Simulation summary

rutile-type ZrO2 (space group P42/mnm) was studied in PBE (remark: doubtful: it includes the strain energy of another functional's geometry), where its total energy relative to the CaF₂-type structure equals -30.18 meV atom⁻¹.
anatase HfO2 (space group I41/amd) was studied in SevenNet-0+D3(BJ) (machine-learned potential), where its total energy relative to the CaF₂-type structure equals -18.77 meV atom⁻¹.